* 5-atom In cluster on Ru(0001), with a full layer of H in fcc hollows, lowest-energy structure lying parallel to the surface: r2SCAN+rVV10 shortest In-In distance within the cluster 3.19 Å, shortest distance to a surface H atom 2.20 Å, net Bader charge on the cluster 1.83 e, net Hirshfeld spin moment on the cluster 0.0 μB, adhesion energy against the free cluster frozen in this shape (positive if bound) 6.82 eV
* In_5 supported on Si(100)(2×1)-H, two H per dimer (one on each dimer atom), most stable isomer not lying flat on the surface: r2SCAN+rVV10 shortest In-In distance within the cluster 2.89 Å, shortest distance to a surface H atom 2.58 Å, net Bader charge on the cluster 0.39 e, net Hirshfeld spin moment on the cluster 0.8 μB, adhesion energy against the free cluster frozen in this shape (positive if bound) 1.21 eV